First-principles data

Within DFT (r2SCAN), Tl₂HSBr (P2₁/m) is found to have an a of 6.610 Å, a b lattice parameter of 4.660 Å, a unit-cell parameter c of 9.398 Å, a mass per unit volume of 6.375 g cm⁻³, an average nearest-neighbor distance of 2.396 Å and a β (conventional cell) of 110.1 °.
Mg₂Zn₂STe₂Se (Pm) (same cell size and shape as Cd₂Zn₂STe₂Se) was studied in PET-OMAD-S (machine-learned potential), where its wavenumber of the lowest-lying optical phonon at the Brillouin zone centre (negative if imaginary) equals 40.05 cm^-1.
MgHf2C (R3m) was studied in DFT (r2SCAN), where its electrical resistivity at 300 K equals 25 μΩ·cm.
Within DFT (PBEsol), NiTeSe (P3m1) is found to have an electrical resistivity at 300 K of 21 μΩ·cm.
Within DFT (r2SCAN), ZrTiV4 (F-43m) is found to have a calculated VBM–CBM gap of 0.0 eV.
Ba₂AgCuSb₂ (P-6m2) was studied in TASK, where its harmonic average of the effective mass of holes over crystal directions equals 0.125 m₀.
Within PET-OMat-S (machine-learned potential), Ta₂PtPd (Cmmm) (+1% (001) biaxial strain) is found to have an E_strain of 5.076 meV/atom and a mean in-plane stress σ_∥ (positive = tensile) of 4.868 GPa.
Within DFT (PBEsol), ZrTaN₂ (P-3m1) is found to have an incompressibility of 289 GPa.
Li₂SnGeS₄ (I-42m) was studied in OFR2 (remark: doubtful), where its effective mass of electrons equals 0.30 m₀.
Within WC, RbAg₂RhF₆ (R-3) is found to have a G_VRH of 14.55 GPa, a Hill-averaged Young's modulus of 39.59 GPa, an elastic constant C11 of 78.67 GPa, an elastic constant C12 of 51.47 GPa and an elastic constant C13 of 34.77 GPa.
Within r²SCAN+rVV10, NbSe₂ (niobium diselenide) (P6₃/mmc) (remark: doubtful: it includes the strain energy of another functional's geometry) is found to have an E_form of -1.0 eV/atom.
Within hybrid DFT (HSE06), Mg₂LiCuV₂O₈ (Amm2) is found to have a calculated VBM–CBM gap of 2.7 eV.